First-principles data

## WTeMo2O12 (P4), -2.25% biaxial strain in the (100) plane
r²SCAN results
remark: doubtful
directionally averaged hole effective mass (harmonic mean): 1.763 m0

## O2PbZn (P4/nmm, no. 129)
DFT-LDA results
CBM effective mass: 0.26 m0

## Pb2SSe5Zr2 (Amm2, no. 38)
SevenNet-l3i5 (machine-learned potential) results
lowest optical phonon frequency at Γ (imaginary shown as negative): -50.22 cm^-1

## MoO6W (P4/n, no. 85), +1.5% (001) biaxial strain
TPSS results
atomic volume: 14 Å³/atom

## NbO8Ti2V (Cm, no. 8)
GGA-PBEsol results
net spin moment: 0.2 μB per atom

## dicopper sulfide (Pn-3m, no. 224), -3% (001) biaxial strain
MACE-MPA-0 (machine-learned potential) results
energy difference ΔE with respect to the unstrained lattice: 0.726 meV per atom
average in-plane stress (tensile positive): -0.163 GPa

## F2N2PbV (Pm, no. 6)
r²SCAN results
remark: doubtful: it includes the strain energy of another functional's geometry
formation energy per atom: -1.1 eV/atom

## IP2S4Sc (P4/mmm, no. 123)
GGA-PBEsol results
density of states N(E) averaged over approximately EF ± 0.2 eV: 0.281 states/eV per atom

## S5Sb4Se (P21/m, no. 11)
r²SCAN results
CBM effective mass: 0.48 m0

## B1 cadmium monoxide, fixed CaO cell
GGA-PBE results
longitudinal wave speed cL in a polycrystal: 4.602 km/s
aggregate shear-wave velocity VS: 2.294 km/s
θD^el: 316.7 K
expt.: unstrained CdO (NaCl type, Fm-3m): Debye temperature = 255 K (298 K, diffraction, X-ray Debye-Waller factors)

## NiZnGe2 (P-3m1)
GGA-PBEsol results
atomic volume: 15 Å³/atom

## CHfNZr (Cm, no. 8), +1.6% axial strain along [100] at fixed cross-section
DFT-LDA results
⟨dNN⟩: 2.273 Å
minimum distance from C to its nearest neighbors: 2.250 Å
maximum first-shell bond length around carbon: 2.299 Å